Computed values

formula; system; functional; remark; average cation Bader charge in cation layer 1 [e]; average cation Bader charge in cation layer 2 [e]; average cation Bader charge in cation layer 3 [e]; average cation Bader charge in cation layer 4 [e]; average cation Bader charge in cation layer 5 [e]; average cation Bader charge in cation layer 6 [e]
ferroelectric o-phase (Pca21) Hf0.5Zr0.5O2 (111) layer between two grounded Ru (0001) contacts; 6 cation planes thick, ordered alloy, hcp Ru strained to fit the film, abrupt single-domain model, polarization counted from cubic fluorite, with Y in place of all the outermost cations and 1/2 O removed for each outermost cation at its top interface, polarized toward the top interface, planes counted from the interface that the polarization points away from; r2SCAN+rVV10; not checked against measurements; 2.57; 2.67; 2.67; 2.67; 2.67; 2.10